First-principles data

r2SCAN+rVV10 with HSE06 band edges gives LiO(0001) on a Li2O(111) substrate a ΔEv (LiO relative to Li2O) of -0.369 eV and a ΔEc (LiO relative to Li2O) of -2.67 eV.
r2SCAN+rVV10 with HSE06 band edges predicts that MnTiO3(0001) on a PbSe(111) substrate has a ΔEv (MnTiO3 relative to PbSe) of -1.57 eV and a ΔEc (MnTiO3 relative to PbSe) of 1.47 eV.
r2SCAN+rVV10 with HSE06 band edges gives SnO(001) on an AgTcO4(001) substrate a ΔEv (SnO relative to AgTcO4) of 1.96 eV and a ΔEc (SnO relative to AgTcO4) of -0.316 eV.
r2SCAN+rVV10 with HSE06 band edges gives ZnF2(110) on a CdTe(100) substrate, fit 2 a ΔEv (ZnF2 relative to CdTe) of -3.88 eV and a ΔEc (ZnF2 relative to CdTe) of 0.981 eV.